Calculated properties

Y2Ni3P4 (P-4m2, no. 115)
functional: r2SCAN meta-GGA
average interband ε₂ between 800 and 2500 nm: 24

TlCu(SeO4)2 (R-3, no. 148)
functional: r2SCAN meta-GGA
size of the spin moment per copper atom with spin-orbit interaction included: 1.05 μ_B
total spin magnetization with SOC: 2.00 μB per formula unit

CsNaPtSb2 (Cmcm)
functional: r2SCAN+rVV10
CBM effective mass: 0.63 mₑ

AlTeS3 (P2_1/c, no. 14)
functional: r2SCAN+rVV10
single-crystal elastic constant C11: 35.0 GPa
single-crystal elastic constant C12: 11.4 GPa
single-crystal elastic constant C13: 16.5 GPa
single-crystal elastic constant C22: 48.7 GPa
single-crystal elastic constant C23: 4.1 GPa
single-crystal elastic constant C33: 55.1 GPa